HSE06+D3 predicts that Cd₂TeSe (space group P4̄m2) has a heat of formation of -0.57 eV atom⁻¹.
r²SCANh predicts that Mg₄Zn₁₂TeSe₁₅ (space group Cm) has a heat of formation of -1.02 eV atom⁻¹.